VASP (PBE) gives Ag grown at 285 K and 0.1 ML/s on Ag(100) under a strain of +2% a step-descent barrier of 0.600 eV, a decimal logarithm of the island density per square centimetre of 12.37, an uncovered seed fraction at 1 ML of 30.4 % and a proportion of atoms substituted into the seed layer by exchange of 0.0 %.